First-principles data

Calculations on the initial uptake of triethylaluminium after the inhibitor (dimethylamino)trimethylsilane (100 Pa; a layer with a one-molecule gap in each cell wherever it stays) on clean tungsten (110) versus OH-terminated amorphous SiO2 (4.1 OH/nm²) (precursor gas at 10 Pa) with transition-state theory on optB88-vdW//r2SCAN+rVV10 (no better than guessing on published processes) (remark: r2SCAN+rVV10 missed its lab check on sticking probabilities; first steps on ideal surfaces, not a film's selectivity; one patch of a glass that a learned potential made; the slab has a lower form; this approach missed its lab check on selectivity; uptake on SiO2 may be too high; uptake on W(110) may be too high) yield a log10 of the uptake rate ratio of W(110) to SiO2 at 150 °C of 0.7 and a log10 of the uptake rate ratio of W(110) to SiO2 at 250 °C of 1.7.